DFT results

* ScSb in Fm-3m, no. 225, lattice fixed to that of ScAs: PBEsol average DOS within approximately ±0.2 eV of the Fermi level 0.179 states/eV per atom, mean Fermi velocity ⟨v_F⟩ 7.899 10⁵ m/s
* Nb₂CN in P-3m1, no. 164, +2% equibiaxial strain in (0001): PBEsol average DOS within approximately ±0.2 eV of the Fermi level 0.467 states/eV per atom, energy difference ΔE with respect to the unstrained lattice 16.39 meV per atom, mean in-plane stress σ_∥ (positive = tensile) 12.35 GPa
* Al5GaN6 in P31m: PBE C13 93.47 GPa, C33 359.9 GPa, C44 106.0 GPa, Poisson's ratio (Voigt–Reuss–Hill average) 0.244, Vickers hardness (empirical model) 17.72 GPa, polycrystalline P-wave velocity 9.688 km/s
* ordered In₀.₅Sc₀.₅N in P3m1, no. 156, lattice fixed to that of InAlN₂: HSE06 calculated E_g 2.98 eV